r2SCAN+rVV10 predicts that tetragonal K4Ru2OCl10 (#139) has a ΔH_f of -1.6 eV per atom.